Calculated properties

When a Si vacancy near the interface of pseudomorphic Si0.5Ge0.5 on Si(001) (2.1 Å into the Si0.5Ge0.5 from interface 1, at a site bonded to 2 Ge + 2 Si) is calculated with DFT-r2SCAN (remark: one site in one model; a nearby site is lower; a lower state of another sort isn't counted; the same calculation in HSE06 missed its lab check), the E(0/-1) − EV, with EV of Si0.5Ge0.5 is 0.11 eV.